Simulation summary

wurtzite GaN with Be replacing Ga at the 180° domain wall on (213̄0), IDB*, kink density 1 per 2.5 cells, wall displacement via kink migration, charge -1, wall coverage one defect per 87 Å²
functional: r²SCAN+rVV10
shortest bond length of Be at its most favourable position at the domain wall: 1.79 Å
Bader atomic charge of Be in the minimum-energy configuration at the domain wall: 1.73 e
shortest Be bond length in the preferred domain: 1.82 Å
Be Bader charge in the more stable domain: 1.73 e